Simulation summary

MACE-MPA-0 (machine-learned potential) gives a neutral vacancy on the Pt sublattice in CrB-type HfPt (24-atom cell, Hf-rich) a defect formation energy of 0.97 eV.

r2SCAN meta-GGA gives neutral In on the Sb site (site 2 of 2) in ordered InAs0.25Sb0.75 in I-42m, No. 121 (32-atom cell, from the pure elements) (remark: doubtful: the k-mesh, or the interpolation on it, may be too coarse) a defect formation energy of 1.13 eV.

DFT (PBEsol) gives a neutral vacancy on the Y sublattice (site 1 of 2) in Ga3Y2Zn in P3m1, No. 156 (24-atom cell, from the pure elements) (remark: doubtful: it relaxed to a cell whose proportions differ from the given one's by over 8%) a defect formation energy of 2.60 eV.

PET-OMAD-S (machine-learned potential) predicts that neutral H at an interstitial site in CaO6Pb2Pt in Cmmm, No. 65 (30-atom cell, from the pure elements) has a defect formation energy of -0.67 eV.

HSE06+D3(BJ) predicts that a neutral Sb self-interstitial in InSb5Te9 in P1, No. 1 (30-atom cell, from the pure elements) (remark: doubtful: it includes the strain energy of another functional's geometry) has a defect formation energy of 1.60 eV.

r2SCAN+SOC gives neutral C at an interstitial site in Ga4Pt6Sr in P-6m2, No. 187 (33-atom cell, from the pure elements) a defect formation energy of 3.36 eV.

r2SCAN meta-GGA predicts that a neutral S vacancy (site 2 of 3) in Ba2VS4 in P21/m (28-atom cell, from the pure elements) has a defect formation energy of 3.53 eV.

DFT (PBEsol) gives a neutral vacancy on the Ge sublattice in Al3Ge2La3Rh in P31m, No. 157 (27-atom cell, from the pure elements) a defect formation energy of 2.23 eV.

DFT (PBEsol) predicts that a neutral vacancy on the As sublattice (site 3 of 3) in ordered In0.75Ga0.25P0.5As0.5 in P-4m2, No. 115 (32-atom cell, from the pure elements) has a defect formation energy of 2.18 eV.

rev-vdW-DF2 gives a neutral In self-interstitial in In3O2Sr9 in P-3m1, No. 164 (28-atom cell, from the pure elements) a defect formation energy of 2.26 eV.

DFT (PBEsol) predicts that a neutral vacancy on the C sublattice (site 5 of 5) in ordered Ta0.5Nb0.5C in P-1, No. 2 (32-atom cell, from the pure elements) has a defect formation energy of 0.30 eV.

r2SCAN meta-GGA gives a neutral Zr vacancy in ScZrPd6 in P4/mmm (32-atom cell, from the pure elements) (remark: doubtful) a defect formation energy of 5.06 eV.